Task: estimate the RPBE on rescaled r2SCAN geometries result for interstitial oxygen (O$_{\mathrm{i}}$) in tantalum diboride (P6/mmm, No. 191) (1 bar O$_{2}$ atmosphere, in the absence of compound formation) (remark: not checked against measurements; the real crystal is probably full of vacancies, unlike this ideal one).
Answer: log₁₀ c$_{eq}$ (dissolved O atoms per host atom, T = 100 °C) -31.0, log₁₀ c$_{eq}$ (dissolved O atoms per host atom, T = 400 °C) -19.3 and log₁₀ c$_{eq}$ (dissolved O atoms per host atom, T = 800 °C) -13.9